Calculated properties

EuCdGeS4 (space group Ama2) by HSE06+D3 -> spin moment of Eu 6.89 μB
Eu3In2P4 (space group Pnnm) by AM05 -> spin moment of Eu 6.69 μB
Fe5Eu3O12 (space group Ia-3d, cubic) by HSE06 -> spin moment of Eu 5.92 μB, spin moment of Fe 4.03 μB
MnEuO3 (space group Pnma, orthorhombic) by r2SCAN+D4 -> spin moment of Eu 6.27 μB, spin moment of Mn 3.03 μB
EuIrGe3 (space group I4mm) by vdW-DF-cx -> spin moment of Eu 6.67 μB
W3Eu2O12 (space group C2/c, monoclinic) by PBE -> spin moment of Eu 6.01 μB
ZnEu2Ge2OS6 (space group P-421m, tetragonal) by LDA -> spin moment of Eu 6.64 μB
Eu3S4 (space group I-43d, cubic) by vdW-DF2 -> spin moment of Eu 6.48 μB
rock-salt EuTe by PBEsol -> spin moment of Eu 6.80 μB [experimental value: ordered moment 6.94 μB (NaCl type, for Eu, extrapolated to 0 K)]
rock-salt EuS (space group Fm-3m, cubic) by r2SCAN -> spin moment of Eu 6.77 μB
EuIn2As2 (space group P63/mmc) by r2SCAN+D3 -> spin moment of Eu 6.86 μB
WEuO4 (space group I41/a, tetragonal) by r2SCAN+D3 (remark: D3 may have made this false) -> spin moment of Eu 6.65 μB, spin moment of W 0.07 μB
EuMg2Sb2 (space group P-3m1) by r2SCAN -> spin moment of Eu 6.93 μB
AuEuSb (space group P63/mmc, hexagonal) by PBE -> spin moment of Eu 6.86 μB
Cd2EuP2 (space group P-3m1, trigonal) by optB88-vdW -> spin moment of Eu 6.76 μB
Eu3Sb4S9 (space group Pnma) by BLYP (remark: it relaxed far from the starting structure) -> spin moment of Eu 6.75 μB
EuK2GeSe5 (space group P21/c, monoclinic) by B3LYP -> spin moment of Eu 6.93 μB
rock-salt EuSe (space group Fm-3m, cubic) by vdW-DF3-opt2 -> spin moment of Eu 6.75 μB [experimental value: ordered moment 6.96 μB (NaCl type, for Eu, extrapolated to 0 K)]
Ru4EuSb12 (space group Im-3, cubic) by BLYP -> spin moment of Eu 6.85 μB
MgEu9B20O41S2 (space group P63/m, hexagonal) by LDA -> spin moment of Eu 6.30 μB
EuOs4Sb12 (space group Im-3) by PBE0 -> spin moment of Eu 6.97 μB, spin moment of Os 0.00 μB
cubic EuF2 by optB88-vdW -> spin moment of Eu 6.72 μB
orthorhombic EuF3 by vdW-DF3-opt2 -> spin moment of Eu 5.94 μB
EuB6 (space group Pm-3m) by LAK -> spin moment of Eu 6.77 μB